DFT results

formula; case; theory; remark; result
pristine (111) facet of Cu; ordered monolayer of the phosphonic acid C6H7O3P (R-PO(OH)2 → RPO3H* + ½ H2, R = phenyl), 5.21 molecules/nm², 2 per cell; optB88-vdW on rev-vdW-DF2 geometries; not checked against measurements; energy change per molecule on reaction of the gas with the uncoated surface (negative if energy is released) -1.46 eV
bare anatase TiO2(101); ordered monolayer of the alcohol C8H18O (R-OH → RO* + H*, R = octyl, H* on a surface anion), 2.58 molecules per nm², 1 per cell; optB88-vdW on rev-vdW-DF2 geometries; "not checked against measurements; protons moved, so the layer isn't quite the equation's product"; energy change per molecule on reaction of the gas with the uncoated surface (negative if energy is released) -1.86 eV
amorphous SiO2 with 4.1 OH per nm²; "Mo(CO)6 adsorbed on a full inhibitor layer of CF3COOH (bound by CF3COOH + OH* → C2O2F3* + H2O; 3.4 per nm²), 1.45 nm² cell"; optB88-vdW//r2SCAN+rVV10; "not checked against measurements; one patch of a glass that a learned potential made; the slab has a lower form"; ΔE_ads for the molecularly adsorbed state (negative = stable) -0.74 eV
hydrolysis of the In–P bond in the InP cluster model In(OH)₂(H₂O)-PH₂ by H2O in aqueous solution; 3 extra explicit H2O, pure water, hydrolysis reaction; DLPNO-CCSD(T)/CBS//B3LYP-D4 plus ωB97M-V/SMD solvation; "this method missed its lab check; includes the metal's uptake of water; the metal may hold too few waters"; "Gibbs free energy of the reactant complex relative to the separated reactants at 25 °C 5.9 kJ/mol; Gibbs energy at 25 °C of the hydrogen-transfer transition state TS1 with respect to the infinitely separated reactants 93.3 kJ/mol; Gibbs free energy of the intermediate (bond intact, no new ligand other than water on the metal) relative to the separated reactants at 25 °C 33.2 kJ/mol; free energy of the product complex with respect to the isolated reactants at 25 °C 33.2 kJ/mol"